crystal & system & method & magnetic moment per atom [μB/atom] \\
\hline
MoW$_3$C$_4$ & (100)-oriented slab, t$_{film}$ ≈ 7 Å, surface ∥ parent {11-20}_hex, Cr replacing the outermost Mo & HSE & 0.13 \\